Calculated properties

Sb2AsTe (P2/m), P2/m order with 67% unlike pairs / r2SCAN (remark: doubtful) / volume: 28.0 Å³ per atom
In2SnBr2I4 (No. 12) / HSE06 / volume: 41.3 Å³ per atom
Hg3BiI3 (No. 6) / PET-MAD-S 1.6 (machine-learned potential) / volume: 39.8 Å³ per atom
ordered MoS0.25Se0.75Te (No. 8), at a pressure of 2 GPa / r2SCAN+rVV10 / volume: 22.0 Å³ per atom